Calculated properties

vdW-DF2 predicts that C6 Nb1 Ta5 (space group Pmmm) has a density of states within about 0.4 eV of the Fermi level of 0.344 states/eV per atom. DFT (r2SCAN) gives the (11-20) surface plane of Mg1 S1 Se1 Zn1 (space group P3m1) (10.1 Å thin film) an ionization potential of 6.3 eV. MS2 predicts that the (11-20) surface plane of Pb5 S4 Se1 (space group R-3m) (6.3 Å thin film) has a calculated band gap of 0.0 eV. rev-vdW-DF2 predicts that the (11-20) surface plane of Cd1 Se2 Zn1 (space group P3m1) (8.3 Å thin film) (remark: doubtful: it includes the strain energy of another functional's geometry) has a surface energy of 0.4 J/m2.